Computed values

Compound  System  Functional  Remark  Average formation energy per adsorbate at a coverage of 0.7 nm⁻², relative to gas-phase F2 [eV]  Average formation energy per adsorbate at a coverage of 2.2 nm⁻², relative to gas-phase F2 [eV]  Average formation energy per adsorbate at a coverage of 3.7 nm⁻², relative to gas-phase F2 [eV]
Si-terminated C49-TiSi2(021) (lattice parameters a < c < b) covered with atomic fluorine  cell cross-section 1.36 nm^2  r2SCAN+rVV10//rev-vdW-DF2  not checked against measurements  -4.28  -4.25  -4.23